Simulation summary

Task: estimate the HSE result for Hf₂AlN MAX phase.
Answer: free path beyond which half of the heat is carried at 300 K by the Boltzmann equation in HSE06 83.8 nm and share of the heat-carrying phonons' scattering that is by four-phonon collisions at 300 K by the Boltzmann equation in HSE06 7.3 %

Task: estimate the HSE result for clinopyroxene CaCoSi₂O₆.
Answer: free path beyond which half of the heat is carried at 300 K by the Boltzmann equation in HSE06 21.5 nm and share of the heat-carrying phonons' scattering that is by four-phonon collisions at 300 K by the Boltzmann equation in HSE06 8.2 %

Task: estimate the HSE result for rhombohedral CuInF₆ (space group R3̄).
Answer: free path beyond which half of the heat is carried at 300 K by the Boltzmann equation in HSE06 26.3 nm and share of the heat-carrying phonons' scattering that is by four-phonon collisions at 300 K by the Boltzmann equation in HSE06 11.4 %

Q: What does HSE give for inverse spinel NiFe₂O₄ (space group Imma)?
A: The free path beyond which half of the heat is carried at 300 K by the Boltzmann equation in HSE06 is 192.6 nm and the share of the heat-carrying phonons' scattering that is by four-phonon collisions at 300 K by the Boltzmann equation in HSE06 is 4.4 %.